Computed values

slab model of the orthorhombic Pbcn HfO2 (111) surface (free-standing, 8 cation layers), indexed on a 4.9 × 5.7 × 5.2 Å cell, bare by LDA on r2SCAN+rVV10 geometries (remark: not checked against measurements; it may have no barrier to the lower form; only metastable) → surface energy (mean of both faces) 1.57 J/m², total energy relative to the bulk m-phase (P21/c) 480.4 meV per cation, absolute value of the vacuum-level discontinuity across the film 0.00 eV
t-Hf0.5Zr0.5O2 (101) slab in vacuum (P42/nmc, 5 cation layers), indexed on a 3.6 × 3.6 × 5.2 Å cell, Hf and Zr in alternate planes, with 3 HCl taken up on each face per 45 Å² cell by r2SCAN on r2SCAN+rVV10 geometries (remark: not checked against measurements; it may have no barrier to the lower form; only metastable) → surface energy (mean of both faces, relative to the crystal and free HCl at 0 K) -0.15 J/m²
cobalt metal (Co) (space group Fm-3m), (553) slab, unreconstructed, vicinal to (111) by RPBE on rescaled PBEsol geometries (remark: not checked against measurements) → surface energy 2.04 J/m² [lab value: Co (Fm-3m): mean surface energy = 2.282 J/m² (high temperature, near melting point)]
substrate-free GeO2 film (tetragonal rutile, P42/mnm) with (110) orientation and 6 layers of cations, 2×1 cell, bare by PBEsol on r2SCAN+rVV10 geometries (remark: not checked against measurements) → surface energy (mean of both faces) 1.03 J/m², E − E_bulk(rutile, P42/mnm) 191.8 meV per cation, absolute value of the vacuum-level discontinuity across the film 0.00 eV